α-cristobalite SiO2(101) with a single-silanol density of 4.9 nm⁻², band of the O-H stretch of weakly hydrogen-bonded OH bonded to Si (the lower in wavenumber of 2 such; 4 modes per cell) at the reacting site before the step O-H* + HfCp2Cl2 → O-Hf(C5H5)2Cl* + HCl, 1.6 nm² cell; rev-vdW-DF2; mean length of the stretching bonds 0.981 Å